| Compound | Case | Method | Remark | Result |
|---|---|---|---|---|
| amorphous HfO2 with 6.7 OH per nm² | reaction O-H* + Hf(NMe2)4 → O-Hf(NMe2)3* + HNMe2 (Hf(NMe2)4 = tetrakis(dimethylamido)hafnium) at a full inhibitor layer of bis(dimethylamino)dimethylsilane (bound by SiMe2(NMe2)2 + H* → SiC4H12N* + C2H7N; 1.7 per nm²), 1.19 nm² cell, gas at 10 Pa | transition-state theory on r²SCAN+rVV10 | not checked against measurements; from a constrained structure, not a true saddle; includes a rearrangement of the surface; one patch of a glass that a learned potential made; the top may be a constrained point on the way into the layer; with estimated vibrations | lg(r_net / s⁻¹) per site, competing pathways excluded, T = 150 °C -8.4; lg(r_net / s⁻¹) per site, competing pathways excluded, T = 250 °C -8.1; lg(r_net / s⁻¹) per site, competing pathways excluded, T = 350 °C -7.9 |
| pristine W(110) | reaction Mo(NMe2)4 → Mo(NMe2)3* + NMe2* (Mo(NMe2)4 = tetrakis(dimethylamido)molybdenum) at a full inhibitor layer of butanethiol (bound by BuSH → C4H9S* + ½ H2; 6.1 per nm²), less one molecule per cell,, surface cell area 1.48 nm², p = 10 Pa | transition-state theory on optB88-vdW//r²SCAN+rVV10 | not checked against measurements; from a constrained structure, not a true saddle; its electronic state is in doubt; the final products' energy is unknown; the reference layer relaxed to a lower form; with estimated vibrations | lg(r_net / s⁻¹) per site, competing pathways excluded, T = 150 °C -79.4; lg(r_net / s⁻¹) per site, competing pathways excluded, T = 250 °C -65.4; lg(r_net / s⁻¹) per site, competing pathways excluded, T = 350 °C -55.9 |
| pristine Cu(111) | reaction Ru(tmm)(CO)3 → Ru(tmm)(CO)2* + CO* (Ru(tmm)(CO)3 = tricarbonyl(trimethylenemethane)ruthenium) at a full inhibitor layer of thiophene (bound by thiophene → C4H3S* + ½ H2; 4.7 per nm²), less one molecule per cell,, surface cell area 1.48 nm², p = 10 Pa | transition-state theory on r²SCAN+rVV10 | not checked against measurements; from a constrained structure, not a true saddle; the inhibitors move aside, over an unknown barrier; with estimated vibrations | lg(r_net / s⁻¹) per site, competing pathways excluded, T = 150 °C -18.8; lg(r_net / s⁻¹) per site, competing pathways excluded, T = 250 °C -15.4; lg(r_net / s⁻¹) per site, competing pathways excluded, T = 350 °C -13.1 |
| amorphous SiO₂ with 4.1 OH/nm² | reaction O-H* + Ru(tmm)(CO)3 → O-Ru(CO)3(tmm·H)* (Ru(tmm)(CO)3 = tricarbonyl(trimethylenemethane)ruthenium) at a full inhibitor layer of phenylphosphonic acid (bound by PhPO3H2 + OH* → PC6H6O3* + H2O; 3.4 per nm²), surface cell area 1.45 nm², p = 10 Pa | transition-state theory on ωB97M-V//r²SCAN+rVV10 | not checked against measurements; a surface atom is drawn up, over an unknown barrier; from a constrained structure, not a true saddle; one patch of a glass that a learned potential made; the final products' energy is unknown; the slab has a lower form; with estimated vibrations | lg(r_net / s⁻¹) per site, competing pathways excluded, T = 150 °C -49.5; lg(r_net / s⁻¹) per site, competing pathways excluded, T = 250 °C -40.4; lg(r_net / s⁻¹) per site, competing pathways excluded, T = 350 °C -34.1 |
| pristine (100) surface of TiN | reaction [C8H17O3P]H* + MoO2Cl2 → [C8H17O3P]MoOCl2(OH)* at a full inhibitor layer of octylphosphonic acid (bound by OctPO3H2 → PC8H18O3* + ½ H2; 5.0 per nm²), surface cell area 1.78 nm², p = 10 Pa | transition-state theory on optB88-vdW//r²SCAN+rVV10 | not checked against measurements; from a constrained structure, not a true saddle; the product can fall back, so it assumes a further step that takes 1 s; the top may be a constrained point on the way into the layer; the top may be too high; with estimated vibrations | lg(r_net / s⁻¹) per site, competing pathways excluded, T = 250 °C -1.8; lg(r_net / s⁻¹) per site, competing pathways excluded, T = 400 °C -4.0; lg(r_net / s⁻¹) per site, competing pathways excluded, T = 550 °C -5.8 |
| pristine Ru(0001) | reaction [C3H5O]* + Ru(tmm)(CO)3 → [C3H5O]Ru(tmm)(CO)2* + CO (Ru(tmm)(CO)3 = tricarbonyl(trimethylenemethane)ruthenium) at a full inhibitor layer of acetone (bound by acetone → C3H5O* + ½ H2; 4.4 per nm²), less one molecule per cell,, surface cell area 1.57 nm², p = 10 Pa | transition-state theory on optB88-vdW//r²SCAN+rVV10 | not checked against measurements; a lower path may exist; a product has no bond to the surface, and might desorb; from a constrained structure, not a true saddle; the product can fall back, so it assumes a further step that takes 1 s; the top may be a constrained point on the way into the layer; with estimated vibrations | lg(r_net / s⁻¹) per site, competing pathways excluded, T = 150 °C -7.9; lg(r_net / s⁻¹) per site, competing pathways excluded, T = 250 °C -9.1; lg(r_net / s⁻¹) per site, competing pathways excluded, T = 350 °C -8.3 |